Calculated properties

We ran PBEsol on Cd incorporated on the Zn sublattice (Cd_Zn) in tetragonal Pd₈Zn₂P [P4/mmm] (1/8 substitution) and found that its substitution energy is 0.23 eV.
We ran r²SCAN on Sn incorporated on the Sb sublattice (Sn_Sb) (site 3 of 3) in monoclinic Mo₂Sb₃ [C2/m] (1/18 substitution) and found that its substitution energy is 0.10 eV.
When Au incorporated on the Hg sublattice (Au_Hg) (4-fold site) in tetragonal Cs₅Hg₁₉ [I4/m] (1/19 substitution) is calculated with HSE06 (remark: doubtful: it includes the strain energy of another functional's geometry), the substitution energy is 0.05 eV.
We ran PBEsol on Y incorporated on the Sc sublattice (Y_Sc) (site 2 of 3) in tetragonal Sc₆ZnSnN₈ [P4̄2m] (1/12 substitution) and found that its substitution energy is 0.56 eV.
When Bi incorporated on the Mo sublattice (Bi_Mo) in monoclinic ordered W₀.₅Mo₀.₅STe [P2₁/m] (1/4 substitution) is calculated with LDA (remark: doubtful: it includes the strain energy of another functional's geometry), the substitution energy is 3.60 eV.
When Hf incorporated on the Zr sublattice (Hf_Zr) (site 1 of 2) in trigonal Zr₂Ti₃NbN₆ [P3m1] (1/8 substitution) is calculated with PBEsol, the substitution energy is 0.05 eV.
When F substituting for O in NaBa3BiO6 [R-3c] (1 in 24) is calculated with r²SCAN, the substitution energy is -1.45 eV.
When Gd substituting for Hf in HfSi2 [C2/c] (1 in 10) is calculated with r²SCAN, the substitution energy is 0.42 eV.
We ran r²SCAN on Ag incorporated on the Pd sublattice (Ag_Pd) (site 2 of 2) in orthorhombic NaPd₃Ge₂ [Imma] (1/18 substitution) and found that its substitution energy is 1.14 eV.
We ran HSE06 on Bi incorporated on the Sn sublattice (Bi_Sn) in orthorhombic MgSnPAs [I2₁2₁2₁] (1/8 substitution) (remark: doubtful: it includes the strain energy of another functional's geometry) and found that its substitution energy is 1.47 eV.
When Hg substituting for Ga in Cr2GaC MAX phase [P63/mmc] (1 in 8) is calculated with HSE06 (remark: doubtful: the cell isn't fully relaxed), the substitution energy is -7.77 eV.
We ran MS-B86bl on Cu incorporated on the Cr sublattice (Cu_Cr) in hexagonal TaCrB₄ [P6/mmm] (1/4 substitution) (remark: doubtful: it includes the strain energy of another functional's geometry) and found that its substitution energy is 1.88 eV.
We ran PBEsol on Zn incorporated on the In sublattice (Zn_In) in tetragonal Rh₂PtIn [I4/mmm] (1/8 substitution) and found that its substitution energy is 0.19 eV.
When Ti incorporated on the Hf sublattice (Ti_Hf) in rhombohedral Hf₃N [R3̄c] (1/24 substitution) is calculated with PBEsol, the substitution energy is 0.12 eV.
We ran TM on Si incorporated on the Ga sublattice (Si_Ga) in orthorhombic Sc₅Ga₂Te [Fmmm] (1/8 substitution) (remark: doubtful: it includes the strain energy of another functional's geometry) and found that its substitution energy is -0.59 eV.
We ran MS-B86bl on Sb incorporated on the Mg sublattice (Sb_Mg) (site 1 of 3) in rhombohedral Mg₃MoO₆ [R3] (1/21 substitution) (remark: doubtful: it includes the strain energy of another functional's geometry) and found that its substitution energy is 4.37 eV.